Relaxed structures from a DFT study of Be on Al's site next to a vacancy of N in AlN (P63mc)

They can include metastable forms, forms that only their symmetry keeps from distorting, and reference structures, such as a clean host or a free molecule. Many lattices were held, and may come from another functional. Learned potentials proposed many of the starting structures, and made any amorphous part.

A supercell with the defect (79 Al, 1 Be and 79 N atoms, charge +1, net moment 1 μB), relaxed in HSE06:
159
Lattice="-12.4285 0 0 6.2142 -5.3817 9.9579 -1.5536 13.4542 0" pbc="T T T"
Al -12.428 1.791 0
Al -9.311 1.782 0
Al -6.213 1.786 0.001
Al -3.108 1.796 0.008
Al -7.763 4.472 -0.001
Al -4.667 4.494 0.007
Al -1.562 4.481 0.005
Al -9.338 7.028 0.041
Al -12.446 7.166 0.004
Al -6.233 7.228 0.013
Al -3.12 7.177 0.001
Al -11.011 9.928 0.042
Al -4.664 9.875 0.005
Al -1.582 9.871 0.003
Al -9.283 12.518 0.013
Al -12.432 12.57 0.001
Al -6.205 12.554 0.004
Al -3.102 12.562 0.005
Be -7.405 10.077 0.169
N -7.747 9.878 1.826
N -10.867 -0.9 1.898
N -7.766 -0.9 1.906
N -4.651 -0.895 1.904
N -1.544 -0.897 1.904
N -9.32 1.795 1.9
N -6.216 1.794 1.902
N -3.104 1.797 1.917
N 0.006 1.794 1.899
N -10.873 4.492 1.895
N -7.773 4.492 1.897
N -4.661 4.487 1.916
N -1.556 4.484 1.912
N -9.323 7.185 1.886
N -6.218 7.179 1.907
N -3.106 7.179 1.9
N 0.002 7.176 1.896
N -10.867 9.861 1.886
N -4.65 9.87 1.905
N -1.544 9.864 1.9
Al -10.872 0.898 2.493
Al -7.768 0.895 2.488
Al -4.664 0.894 2.485
Al -1.544 0.895 2.488
Al -9.323 3.587 2.491
Al -6.221 3.586 2.483
Al -3.108 3.589 2.499
Al 0.005 3.586 2.486
Al -10.886 6.278 2.503
Al -7.756 6.28 2.497
Al -4.661 6.289 2.486
Al -1.557 6.283 2.486
Al -9.281 8.994 2.454
Al -6.216 8.98 2.474
Al -3.104 8.971 2.496
Al -0.003 8.96 2.504
Al -10.867 11.673 2.5
Al -7.762 11.654 2.473
Al -4.653 11.663 2.493
Al -1.548 11.66 2.494
N -9.322 -1.797 4.391
N -6.215 -1.798 4.38
N -3.102 -1.793 4.394
N 0.006 -1.796 4.393
N -7.773 0.895 4.39
N -4.669 0.891 4.389
N -1.544 0.894 4.393
N 1.551 0.897 4.395
N -9.327 3.589 4.392
N -6.228 3.588 4.386
N -3.111 3.589 4.436
N 0.007 3.589 4.384
N -7.771 6.283 4.389
N -4.66 6.29 4.391
N -1.548 6.287 4.384
N 1.555 6.282 4.394
N -9.313 8.975 4.36
N -6.214 8.976 4.381
N -3.1 8.967 4.397
N 0.007 8.969 4.394
Al -3.109 1.761 4.94
Al -4.692 4.502 4.939
Al -1.526 4.501 4.949
Al -7.766 -0.9 4.976
Al -4.664 -0.908 4.971
Al -1.547 -0.903 4.98
Al 1.555 -0.897 4.986
Al -9.325 1.793 4.981
Al -6.224 1.79 4.971
Al 0.005 1.801 4.988
Al -7.78 4.488 4.978
Al 1.553 4.486 4.989
Al -9.321 7.186 4.977
Al -6.217 7.187 4.974
Al -3.098 7.177 4.988
Al 0.001 7.177 4.994
Al -7.766 9.868 4.975
Al -4.657 9.865 4.976
Al -1.549 9.866 4.986
Al 1.562 9.865 4.979
N -6.215 -3.591 6.877
N -3.101 -3.595 6.88
N 0.003 -3.591 6.886
N 3.109 -3.59 6.88
N -7.77 -0.9 6.878
N -4.663 -0.904 6.877
N -1.552 -0.896 6.884
N 1.552 -0.892 6.886
N -6.221 1.791 6.877
N -3.114 1.774 6.872
N -0.007 1.812 6.896
N 3.101 1.795 6.883
N -7.776 4.486 6.879
N -4.683 4.489 6.871
N -1.554 4.485 6.864
N 1.539 4.486 6.89
N -9.321 7.18 6.877
N -6.212 7.174 6.877
N -3.094 7.16 6.895
N -0.005 7.167 6.893
Al -3.114 3.585 7.147
Al -6.22 -1.799 7.465
Al -3.105 -1.801 7.463
Al 0.003 -1.797 7.471
Al 3.104 -1.795 7.472
Al -7.779 0.892 7.466
Al -4.68 0.883 7.453
Al -1.543 0.894 7.461
Al 1.547 0.903 7.477
Al -6.237 3.579 7.455
Al -0.015 3.605 7.519
Al 3.095 3.589 7.467
Al -7.77 6.283 7.465
Al -4.658 6.291 7.459
Al -1.545 6.259 7.52
Al 1.557 6.282 7.475
Al -6.213 8.972 7.464
Al -3.1 8.961 7.474
Al 0.003 8.966 7.474
Al 3.107 8.971 7.474
N -4.656 -4.484 9.366
N -1.545 -4.511 9.375
N 1.556 -4.487 9.375
N 4.661 -4.481 9.375
N -6.222 -1.796 9.368
N -3.105 -1.797 9.368
N -0.001 -1.795 9.374
N 3.099 -1.79 9.376
N -4.677 0.889 9.356
N -1.562 0.912 9.363
N 1.529 0.914 9.379
N 4.651 0.895 9.37
N -6.229 3.578 9.358
N -0.053 3.647 9.412
N 3.097 3.587 9.367
N -1.526 6.206 9.413
N -7.76 6.279 9.369
N -4.649 6.266 9.361
N 1.567 6.285 9.373
Al -4.67 -0.925 9.957
